Computed values

cubic HfO2 (Fm-3m); PBE; ΔE (vs. Pca21 phase): 57.09 meV atom⁻¹